compound, space group, system, theory, remark, result
Sr2Zr2P3Cl3, "Amm2, No. 38", at 0.5 GPa, PBEsol, doubtful, density of states within about 0.2 eV of the Fermi level 0.107 states/eV per atom
ordered Sr3Si0.5Ge0.5O, "Pmma, No. 51", (001) plane strained biaxially by +0.8%, PBE, -, lattice constant a 10.26 Å; lattice constant b 7.222 Å; lattice constant c 7.173 Å; density 4.116 g/cm³; mean distance to the nearest neighbour 2.697 Å; shortest distance from Ge to its first shell of neighbours 3.168 Å
Cd2SSe, P3m1, -, PBEsol, -, mean electron effective mass 0.08 m_e
ordered Ga0.125In0.875N, "Pmm2, No. 25", -, SevenNet-0 (machine-learned potential), -, volume 15.6 Å³/atom